Calculated properties

zinc oxide (ZnO) in P63mc, Ca on Zn's site at the prismatic stacking fault on (11-20), 1/2[1-101] translation, in the 0 charge state by r²SCAN (remark: not checked against measurements) → E_seg at the site nearest the fault plane, negative for binding -0.158 eV
Sn in place of one Rh atom 1.2 Å below the Rh(110) surface by rev-vdW-DF2 (remark: this method missed its lab check on pure metals; reference state: run without spin, though it may be magnetic) → segregation energy E_seg with respect to the same type of site at a depth of 5.2 Å (negative if this site is favoured) -0.66 eV
scandium trialuminide (Al3Sc) in Pm-3m, Fe on Sc's site at the antiphase boundary on (111), R = 1/2[1-10] by r²SCAN (remark: not checked against measurements; the reference site may not be converged) → E_seg at the site nearest the fault plane, negative for binding -0.629 eV, change in fault energy per 1% of sites, estimated for a dilute random solid solution -7.3 mJ/m²
SiC in F-43m, Ti on Si's site at the coherent twin boundary on (111), a rotation twin, charge 0 by PBEsol on r2SCAN geometries (remark: not checked against measurements) → E_seg at the site nearest the fault plane, negative for binding 0.024 eV, segregation energy at the lowest-energy site near the fault (negative = bound) -0.051 eV
tungsten (W) in Im-3m, P on W's site at the top of the slip by 1/2[1-11] on (110) by r²SCAN (remark: not checked against measurements) → E_seg at the site nearest the fault plane, negative for binding -1.295 eV, change in fault energy per 1% of sites, estimated for a dilute random solid solution -60.5 mJ/m²
gold (Au) in Fm-3m, Re on Au's site at the intrinsic stacking fault on (111) by RPBE on r2SCAN geometries (remark: not checked against measurements) → E_seg at the site nearest the fault plane, negative for binding 0.098 eV, segregation energy at the lowest-energy site near the fault (negative = bound) 0.008 eV
niobium (Nb) in Im-3m, V on Nb's site at the top of the slip by 1/2[1-11] on (110) by RPBE on r2SCAN geometries (remark: not checked against measurements; this method finds another magnetic state) → E_seg at the site nearest the fault plane, negative for binding -0.025 eV, segregation energy at the lowest-energy site near the fault (negative = bound) -0.018 eV
aluminum nitride (AlN) in P63mc, Ge on N's site at the prismatic stacking fault on (11-20), 1/2[1-101] translation, in the -1 charge state by r²SCAN (remark: not checked against measurements) → E_seg at the site nearest the fault plane, negative for binding -1.250 eV
nickel monoaluminide (NiAl) in Pm-3m, Cu on Al's site at the antiphase boundary on (110), shift vector 1/2[1-11], laterally offset from the ideal fault structure by r²SCAN (remark: not checked against measurements) → E_seg at the site nearest the fault plane, negative for binding -0.137 eV
single Ta-for-Co substitution 0.1 Å under the mixed Co–Si termination of CoSi(100) by RPBE on rescaled rev-vdW-DF2 geometries (remark: the same calculation in rev-vdW-DF2 missed its lab check on pure metals) → segregation energy E_seg with respect to the same type of site at a depth of 4.3 Å (negative if this site is favoured) -0.94 eV
Ir in Fm-3m, La on Ir's site at the coherent twin boundary on (111) by RPBE on r2SCAN geometries (remark: not checked against measurements; the reference site may not be converged) → E_seg at the site nearest the fault plane, negative for binding -0.069 eV, segregation energy at the lowest-energy site near the fault (negative = bound) -0.189 eV
zinc selenide (ZnSe) in F-43m, Mg on Zn's site at the coherent twin boundary on (111), rotation twin, q = 0 by r²SCAN (remark: not checked against measurements) → E_seg at the site nearest the fault plane, negative for binding -0.012 eV, segregation energy at the lowest-energy site near the fault (negative = bound) -0.014 eV, change in fault energy per 1% of sites, estimated for a dilute random solid solution -0.2 mJ/m²
ruthenium (Ru) in Fm-3m, Mn on Ru's site at the intrinsic stacking fault on (111) by RPBE on r2SCAN geometries (remark: not checked against measurements) → E_seg at the site nearest the fault plane, negative for binding 0.096 eV, segregation energy at the lowest-energy site near the fault (negative = bound) -0.037 eV
InP in F-43m, Al on In's site at the coherent twin boundary on (111), a rotation twin, charge 0 by PBEsol on rescaled r2SCAN geometries (VASP) (remark: not checked against measurements) → E_seg at the site nearest the fault plane, negative for binding 0.013 eV, segregation energy at the lowest-energy site near the fault (negative = bound) -0.005 eV
silicon (Si) in Fd-3m, interstitial He at the intrinsic stacking fault on (111), in the q = 0 charge state by r2SCAN (VASP) (remark: not checked against measurements) → ΔE_seg, most favourable site in the fault, negative values favouring segregation -0.343 eV
GaN in P63mc, Fe on Ga's site at the inversion domain boundary of the type IDB* on (10-10), charge 0 by PBEsol on r2SCAN geometries (remark: not checked against measurements) → E_seg at the site nearest the fault plane, negative for binding -0.077 eV